Calculated properties

Ru (P6_3/mmc), unsupported (10-10) film with a thickness of 3.05 nm, made, 26 atomic layers, both faces Ru-terminated and cut 0.78 Å above the next layer / RPBE on rescaled r²SCAN geometries (remark: this method missed its lab check on elements' work functions) / WF: 4.60 eV
LiNbO3 (R3c), LiNbO3-type structure, in tension along [10-11], other stresses relaxed / HSE06 on r²SCAN geometries (remark: the same calculation in r2SCAN missed its lab check; the structure may change to another form before the highest stress; in r2SCAN an instability sets in before the peak) / ideal tensile strength estimated at the r2SCAN peak strain: 10.7 GPa
PH3/Si0.5Ge0.5(100)-p(2×2), bare surface, buckled dimers, coverage 0.82 per nm², intact / r²SCAN+rVV10 (remark: this method missed its lab check; one random arrangement of the alloy) / adsorption energy (negative if bound): -1.27 eV
F on O's site in amorphous In2O3, at an O site originally bonded to In at 2.12 Å, In at 2.13 Å, In at 2.26 Å, In at 2.36 Å / HSE06 (remark: a learned potential made the glass; not checked against measurements; one site in one model) / O-vacancy filling reaction energy vs. ½F2 (q_empty = 0, q_filled = +1, EF at CBM, favorable below zero): -4.66 eV / O-vacancy filling reaction energy vs. ½F2 (q_empty = +2, q_filled = +1, EF at CBM, favorable below zero): -4.21 eV